DFT results

Calculations on Sn6As2Te3 in R-3m with r2SCAN+rVV10 yield a volumetric mass density of 6.58 g/cm^3, an energy relative to the most stable decomposition products of 28 meV per atom, an E_coh per atom of 3.29 eV per atom and a total DOS at the Fermi energy of 0.13 per eV per atom.
Calculations on Ba2LaTaO6 in #87 with r2SCAN meta-GGA yield a volumetric mass density of 7.09 g/cm^3, an energy relative to the most stable decomposition products of -30 meV per atom and an E_coh per atom of 6.68 eV per atom.
With r2SCAN meta-GGA, we obtain for NaYHf2O6 in #44 a volumetric mass density of 7.35 g/cm^3, an energy relative to the most stable decomposition products of 53 meV per atom and an E_coh per atom of 7.00 eV per atom.
With r2SCAN meta-GGA, we obtain for anti-K2NiF4-type Sr4Sb2O a volumetric mass density of 4.72 g/cm^3, an energy relative to the most stable decomposition products of -84 meV per atom and an E_coh per atom of 3.98 eV per atom.
Calculations on W2IrB6 in #12 (without spin polarization) with r2SCAN meta-GGA yield a volumetric mass density of 12.23 g/cm^3, an E_coh per atom of 6.97 eV per atom and a total DOS at the Fermi energy of 0.23 per eV per atom.
Calculations on K2BiCl6 in #14 with r2SCAN meta-GGA yield a volumetric mass density of 3.01 g/cm^3 and an E_coh per atom of 2.84 eV per atom.
Calculations on LaBi2O4I in #123 with DFT (PBE) yield a volumetric mass density of 7.71 g/cm^3, an energy relative to the most stable decomposition products of -60 meV per atom and an E_coh per atom of 4.77 eV per atom.
Calculations on NdPt2Al in #166 with DFT (PBE) yield a volumetric mass density of 12.33 g/cm^3, an energy relative to the most stable decomposition products of -8 meV per atom and a total DOS at the Fermi energy of 0.35 per eV per atom.
Calculations on ScVNiAl in #216 with DFT (PBE) yield a volumetric mass density of 4.94 g/cm^3, an energy relative to the most stable decomposition products of 208 meV per atom, an E_coh per atom of 4.69 eV per atom and a total DOS at the Fermi energy of 0.08 per eV per atom.
With r2SCAN meta-GGA, we obtain for Hf3V3Ga2B in #189 a volumetric mass density of 9.92 g/cm^3, an energy relative to the most stable decomposition products of 58 meV per atom, an E_coh per atom of 5.46 eV per atom and a total DOS at the Fermi energy of 0.30 per eV per atom.
With r2SCAN meta-GGA, we obtain for LiBeBO3 in #21 a volumetric mass density of 2.99 g/cm^3, an energy relative to the most stable decomposition products of 125 meV per atom and an E_coh per atom of 5.92 eV per atom.
Calculations on KNa2BO3 in #59 with r2SCAN meta-GGA yield a volumetric mass density of 2.20 g/cm^3, an energy relative to the most stable decomposition products of 58 meV per atom and an E_coh per atom of 4.62 eV per atom.
With DFT (PBE), we obtain for Cu3Au-type TiPt3 a volumetric mass density of 17.09 g/cm^3, an E_coh per atom of 6.33 eV per atom and a total DOS at the Fermi energy of 0.28 per eV per atom.
Calculations on KAgTiF7 in #4 with r2SCAN+U yield a volumetric mass density of 3.63 g/cm^3 and an energy relative to the most stable decomposition products of 19 meV per atom.
Calculations on BaPbBr4 in #13 with r2SCAN+rVV10 yield a volumetric mass density of 5.07 g/cm^3, an energy relative to the most stable decomposition products of 37 meV per atom and an E_coh per atom of 3.65 eV per atom.
With r2SCAN meta-GGA, we obtain for FeRu2O6 in #136 a volumetric mass density of 6.28 g/cm^3, an energy relative to the most stable decomposition products of -8 meV per atom, an E_coh per atom of 5.10 eV per atom and a total DOS at the Fermi energy of 0.23 per eV per atom.
With r2SCAN meta-GGA, we obtain for CaPdSn2 in #63 a volumetric mass density of 6.86 g/cm^3, an E_coh per atom of 3.86 eV per atom and a total DOS at the Fermi energy of 0.31 per eV per atom.
Calculations on Ti2Nb7V in #99 with DFT (PBE) yield a volumetric mass density of 7.57 g/cm^3, an E_coh per atom of 6.45 eV per atom and a total DOS at the Fermi energy of 1.68 per eV per atom.
Calculations on Y2BiO3Br3 in #11 with r2SCAN+rVV10 yield a volumetric mass density of 6.09 g/cm^3, an energy relative to the most stable decomposition products of -12 meV per atom and an E_coh per atom of 5.31 eV per atom.
Calculations on Ca4LaMg4In in #123 with DFT (PBE) yield a volumetric mass density of 2.76 g/cm^3, an energy relative to the most stable decomposition products of 32 meV per atom, an E_coh per atom of 2.19 eV per atom and a total DOS at the Fermi energy of 0.81 per eV per atom.
Calculations on Hf3Ti5Ga2Al2 in #164 with r2SCAN meta-GGA yield a volumetric mass density of 7.63 g/cm^3, an energy relative to the most stable decomposition products of 41 meV per atom, an E_coh per atom of 5.01 eV per atom and a total DOS at the Fermi energy of 0.59 per eV per atom.
With DFT (PBE), we obtain for Ni2O3 in #167 a volumetric mass density of 6.01 g/cm^3, an energy relative to the most stable decomposition products of 1 meV per atom, an E_coh per atom of 4.55 eV per atom and a total DOS at the Fermi energy of 0.38 per eV per atom. Experiment gives Ni2O3 (phase not stated) a density of 4.83 g/cm³.
Calculations on LiGdF4 in #88 with DFT (PBE) yield a volumetric mass density of 5.17 g/cm^3, an energy relative to the most stable decomposition products of -27 meV per atom and an E_coh per atom of 5.36 eV per atom.
With r2SCAN meta-GGA, we obtain for ThTa7N2 in #123 a volumetric mass density of 14.50 g/cm^3, an E_coh per atom of 7.51 eV per atom and a total DOS at the Fermi energy of 0.82 per eV per atom.